hcp Mg, +1.5% axial strain in the [112̄0] direction / LDA / minimum optical phonon frequency ω_min at the Γ point (imaginary modes negative): 130.3 cm-1
Cd4S3Se [P3m1], at 8 GPa / Stillinger-Weber (force field) / cell volume per atom: 22.7 A^3/atom
pyrochlore Lu₂Ti₂O₇ [Fd3̄m], biaxially strained by -3% in the (001) plane / HSE06 / theoretical E_g^dir: 3.887 eV
Ge5 N8 Sn1 [R3̄m] / PBE / theoretical E_g^dir: 1.029 eV